DFT results

Compound  Symmetry  System  Functional  Remark  ⁹¹Zr quadrupole coupling constant CQ [MHz]  N↑ − N↓ in the atom's Voronoi cell [electrons]
monoclinic O2Zr  No. 14  (Ga_Zr + Al_Zr) complex, charge -1, spin 1/2, about C1 symmetry, nucleus: Zr with 7 O at 2.03 to 2.29 Å, 2.23 Å from the atom with the most spin  DD-PBE0 on HSE06 geometries  this charge is never the stable one  36.0  -0.008